Compound  Space group  System  Method  Remark  Result  experiment
tetragonal NaCrN2  No. 122  -  r²SCAN  -  density of states within about 0.2 eV of the Fermi level 0.277 states/eV per atom; spin polarisation near the Fermi level 100 %; largest spin moment on one atom 1.313 μB  -
cubic Ge3Sn  No. 225  -  PBEsol  -  density of states within about 0.2 eV of the Fermi level 0.531 states/eV per atom; mean Fermi velocity 12.18 10⁵ m/s  -
cubic NaIn  No. 221  -  PBEsol  -  density of states within about 0.2 eV of the Fermi level 0.518 states/eV per atom; mean Fermi velocity 10.54 10⁵ m/s  -
rock-salt titanium(III) nitride  No. 225  -  LDA  -  density of states within about 0.2 eV of the Fermi level 0.389 states/eV per atom; mean Fermi velocity 7.496 10⁵ m/s; shear modulus (Hill average) 217.6 GPa; Young's modulus (Hill average) 534.0 GPa; elastic constant C11 701.3 GPa; elastic constant C12 138.1 GPa  shear modulus = 173 GPa (Brillouin scattering), Young's modulus = 450 GPa (298 K), C11 = 625 GPa (cubic), C12 = 165 GPa (cubic)
monoclinic ZrTi2PdSi4  No. 6  -  revPBE  -  density of states within about 0.2 eV of the Fermi level 0.645 states/eV per atom  -
orthorhombic Mn3CdZn2  No. 65  -  r²SCAN  -  density of states within about 0.2 eV of the Fermi level 0.430 states/eV per atom; spin polarisation near the Fermi level -28.62 %; largest spin moment on one atom 3.933 μB  -
monoclinic Ag3CuPd2Sn2  No. 6  -  LDA  -  density of states within about 0.2 eV of the Fermi level 0.362 states/eV per atom  -
orthorhombic CoAgSn8  No. 21  -  RPBE  -  density of states within about 0.2 eV of the Fermi level 0.389 states/eV per atom  -
orthorhombic Y2Al2GeSi  No. 38  -  r²SCAN  -  density of states within about 0.2 eV of the Fermi level 0.251 states/eV per atom  -
orthorhombic TaMoRhCo  No. 47  7.5 GPa  WC  -  density of states within about 0.2 eV of the Fermi level 0.855 states/eV per atom; mean Fermi velocity 4.862 10⁵ m/s  -
tetragonal VMoO5 (vanadyl molybdate)  No. 107  -  PBE  -  density of states within about 0.2 eV of the Fermi level 0.300 states/eV per atom  -
trigonal Ge2SbGaTe5  No. 156  under biaxial strain of +1.6% in the (0001) plane  r²SCAN  doubtful  density of states within about 0.2 eV of the Fermi level 0.190 states/eV per atom  -
WC-type niobium(III) nitride  -  -  PBE  -  density of states within about 0.2 eV of the Fermi level 0.114 states/eV per atom; energy relative to the wurtzite structure -387.2 meV/atom  -
NbSSe  -  atomically thin sheet  GFN1-xTB (tight binding)  -  density of states within about 0.2 eV of the Fermi level 1.536 states/eV per atom; mean in-plane Young's modulus of the sheet 38.35 N/m  -
rhombohedral IrPt  No. 166  -  revTPSS  -  density of states within about 0.2 eV of the Fermi level 1.286 states/eV per atom; mean Fermi velocity 4.956 10⁵ m/s; energy relative to the Cmmm structure -146.4 meV/atom  -
hexagonal NbP (niobium monophosphide)  No. 194  -  r²SCAN  -  density of states within about 0.2 eV of the Fermi level 0.701 states/eV per atom  -
tetragonal HfZrN2  No. 123  -  revTPSS  -  density of states within about 0.2 eV of the Fermi level 0.311 states/eV per atom; mean Fermi velocity 10.05 10⁵ m/s  -
trigonal ZrSi4C3Ge2  No. 156  -  PBE  -  density of states within about 0.2 eV of the Fermi level 0.290 states/eV per atom  -
tetragonal SrAl4  No. 139  -  PW91  -  density of states within about 0.2 eV of the Fermi level 0.252 states/eV per atom  -
PdCo  P3m1  -  PBE  -  density of states within about 0.2 eV of the Fermi level 0.967 states/eV per atom; mean Fermi velocity 3.373 10⁵ m/s; spin polarisation near the Fermi level -61.26 %; largest spin moment on one atom 1.870 μB; Drude plasma energy (mean over directions) 5.828 eV; Drude plasma energy (in the basal plane) 6.316 eV  PdCo (phase not stated): ordered moment = 1.97 μB (for Co, neutron diffraction)
orthorhombic Na2Mg2CTe  No. 25  -  LDA  doubtful  density of states within about 0.2 eV of the Fermi level 0.051 states/eV per atom  -
Al2PI  P-6m2  -  LDA  -  density of states within about 0.2 eV of the Fermi level 0.363 states/eV per atom  -
tetragonal CrF2 (chromous fluoride)  No. 136  -  PBE  not the ground state  density of states within about 0.2 eV of the Fermi level 0.455 states/eV per atom; largest spin moment on one atom 3.647 μB  CrF2 (distorted rutile, P21/c): ordered moment = 3.96 μB (for Cr)
trigonal GaGe2InTe5  No. 156  in the unit cell of ScGe2InTe5  rev-vdW-DF2  -  density of states within about 0.2 eV of the Fermi level 0.346 states/eV per atom  -
Ta2Ti2CN3  Pmm2  -  rSCAN  -  density of states within about 0.2 eV of the Fermi level 0.386 states/eV per atom  -
tetragonal Al3Sn  No. 139  -  r²SCAN  doubtful: it relaxed to a cell whose proportions differ from the given one's by over 8%  density of states within about 0.2 eV of the Fermi level 0.418 states/eV per atom; mean Fermi velocity 13.32 10⁵ m/s  -
tetragonal WMo4  No. 87  +1.5% biaxial strain in (100), no Poisson relaxation  LDA  -  density of states within about 0.2 eV of the Fermi level 0.583 states/eV per atom; energy relative to the unstrained cell 13.04 meV/atom; mean in-plane stress, positive in tension 9.724 GPa  -
HfTi3CN3  Amm2  -  rVV10  -  density of states within about 0.2 eV of the Fermi level 0.345 states/eV per atom  -
hexagonal NbWS4  No. 187  applied [1-100]–[11-20] shear of +3.38%  MS2  -  density of states within about 0.2 eV of the Fermi level 0.417 states/eV per atom  -
B2 CoFe  -  -  PBE  -  density of states within about 0.2 eV of the Fermi level 0.719 states/eV per atom; mean Fermi velocity 3.432 10⁵ m/s; spin polarisation near the Fermi level -61.56 %; shear modulus (Hill average) 92.08 GPa; Young's modulus (Hill average) 238.0 GPa; elastic constant C11 264.4 GPa  -
SrCaCu2O4  P4/mmm  +1% biaxial strain in the (001) plane, other dimensions held  PBEsol  -  density of states within about 0.2 eV of the Fermi level 0.183 states/eV per atom; energy relative to the unstrained cell 2.786 meV/atom  -
PbSiAs2  R3m  -  PBE+D3(BJ)  -  density of states within about 0.2 eV of the Fermi level 0.144 states/eV per atom  -